AlMnNiW [F$\bar{4}$3m, cubic], +4.5% shear, axes [001] and [110] / vdW-DF-C09 / D(E) averaged from about 0.2 eV below to about 0.2 eV above E$_{F}$: 1.171 states/eV per atom / ⟨v$_{F}$⟩: 2.470 10⁵ m/s / total energy per atom referenced to zero strain: 10.21 meV/atom / τ$_{shear}$: 5.861 GPa
Cd3IrAu2 [P4/mmm], on the lattice of Mg3IrAu2 / LDA / D(E) averaged from about 0.2 eV below to about 0.2 eV above E$_{F}$: 0.269 states/eV per atom
AgCo$_{2}$Ni$_{3}$ [P4/mmm, tetragonal], (001) in-plane biaxial strain of +1.5%, no out-of-plane cell relaxation / PBEsol / D(E) averaged from about 0.2 eV below to about 0.2 eV above E$_{F}$: 1.085 states/eV per atom / spin polarization near the Fermi level: -72.21 % / largest single-site spin moment (m$_{max}$): 1.780 Bohr magnetons / total energy per atom referenced to zero strain: 6.858 meV/atom / average in-plane normal stress (+ tensile, − compressive): 6.009 GPa
RhSnSr [P4/nmm, tetragonal] / rev-vdW-DF2 / D(E) averaged from about 0.2 eV below to about 0.2 eV above E$_{F}$: 0.710 states/eV per atom
Rh$_{3}$Ru [P6$_{3}$/mmc, hexagonal] / optB88-vdW / D(E) averaged from about 0.2 eV below to about 0.2 eV above E$_{F}$: 1.429 states/eV per atom
BaSbSi [P$\bar{6}$m2, hexagonal] / rev-vdW-DF2 / D(E) averaged from about 0.2 eV below to about 0.2 eV above E$_{F}$: 0.526 states/eV per atom / ⟨v$_{F}$⟩: 6.372 10⁵ m/s
GaSb$_{4}$Y$_{2}$ [P$\bar{4}$m2, tetragonal] / HSE06 / D(E) averaged from about 0.2 eV below to about 0.2 eV above E$_{F}$: 0.318 states/eV per atom
Fe$_{7}$Pt [Im$\bar{3}$m, cubic] / WC / D(E) averaged from about 0.2 eV below to about 0.2 eV above E$_{F}$: 0.628 states/eV per atom / spin polarization near the Fermi level: -21.61 % / largest single-site spin moment (m$_{max}$): 2.686 Bohr magnetons
SrAl5 [F-43m] / LDA (remark: doubtful) / D(E) averaged from about 0.2 eV below to about 0.2 eV above E$_{F}$: 0.587 states/eV per atom
hcp Ti / AM05 / D(E) averaged from about 0.2 eV below to about 0.2 eV above E$_{F}$: 1.137 states/eV per atom / ⟨v$_{F}$⟩: 2.676 10⁵ m/s
AlTa$_{2}$W [P4$_{2}$/mmc, tetragonal] / LDA / D(E) averaged from about 0.2 eV below to about 0.2 eV above E$_{F}$: 1.177 states/eV per atom
Al$_{3}$Au$_{4}$ [I4/mmm, tetragonal] / TM / D(E) averaged from about 0.2 eV below to about 0.2 eV above E$_{F}$: 0.144 states/eV per atom
Au$_{3}$DyGa$_{2}$ [P6/mmm, hexagonal] / PBEsol (remark: doubtful: the run may have ended in a false, metastable or unconverged electronic or spin state) / D(E) averaged from about 0.2 eV below to about 0.2 eV above E$_{F}$: 2.474 states/eV per atom / spin polarization near the Fermi level: -82.40 %
SnTe$_{6}$TiZr [P3m1, trigonal] / LDA / D(E) averaged from about 0.2 eV below to about 0.2 eV above E$_{F}$: 0.433 states/eV per atom
AuBa$_{2}$ [Cmce, orthorhombic] / AM05 (remark: doubtful: it relaxed to a cell whose proportions differ from the given one's by over 8%) / D(E) averaged from about 0.2 eV below to about 0.2 eV above E$_{F}$: 0.758 states/eV per atom
Si2CGe [P-4m2] / HSE06 / D(E) averaged from about 0.2 eV below to about 0.2 eV above E$_{F}$: 0.077 states/eV per atom
Mg2In [Immm] / r2SCAN / D(E) averaged from about 0.2 eV below to about 0.2 eV above E$_{F}$: 0.335 states/eV per atom / ⟨v$_{F}$⟩: 11.03 10⁵ m/s / shear modulus (VRH average): 18.54 GPa / Young's modulus (Voigt–Reuss–Hill average): 48.94 GPa / direction-averaged ω$_{p}$: 8.049 eV / directionally averaged resistivity–mean free path product: 10.71 10⁻¹⁶ Ω m²
ZrV3C4 [Pm-3m], on the lattice of TaV3C4 / LDA / D(E) averaged from about 0.2 eV below to about 0.2 eV above E$_{F}$: 0.508 states/eV per atom
ordered In$_{0.5}$Al$_{0.5}$Sb [Cmmm, orthorhombic] / PBEsol (remark: doubtful) / D(E) averaged from about 0.2 eV below to about 0.2 eV above E$_{F}$: 0.473 states/eV per atom / ⟨v$_{F}$⟩: 8.419 10⁵ m/s
RuTa$_{2}$ [P4/mmm, tetragonal] / HSE12 / D(E) averaged from about 0.2 eV below to about 0.2 eV above E$_{F}$: 0.377 states/eV per atom
HfMo$_{2}$Ta [P4/mmm, tetragonal] / HSE06 / D(E) averaged from about 0.2 eV below to about 0.2 eV above E$_{F}$: 1.049 states/eV per atom / ⟨v$_{F}$⟩: 5.148 10⁵ m/s
AgBa$_{2}$CCo [P4/mmm, tetragonal], at p = 1.5 GPa / vdW-DF2 / D(E) averaged from about 0.2 eV below to about 0.2 eV above E$_{F}$: 0.653 states/eV per atom
AgAuSc$_{2}$ [P4/mmm, tetragonal] / MS2 / D(E) averaged from about 0.2 eV below to about 0.2 eV above E$_{F}$: 0.668 states/eV per atom / ⟨v$_{F}$⟩: 4.877 10⁵ m/s
NScV$_{2}$ [Cmmm, orthorhombic] / HSE06 / D(E) averaged from about 0.2 eV below to about 0.2 eV above E$_{F}$: 0.455 states/eV per atom / ⟨v$_{F}$⟩: 4.330 10⁵ m/s / shear modulus (VRH average): 100.8 GPa / Young's modulus (Voigt–Reuss–Hill average): 252.3 GPa / Voigt-Reuss-Hill Poisson ratio ν$_{VRH}$: 0.252 / polycrystalline longitudinal sound velocity: 7.672 km/s